First-principles data

| Crystal | Space group | Method | Mean Na-site bond distance (CN = 5) [Å] |
|---|---|---|---|
| Na2HfBr2I4 | C2/m | HSE06 | 3.200 |
| Na₂HfBr₆ | C2/m, #12 | r2SCAN | 2.998 |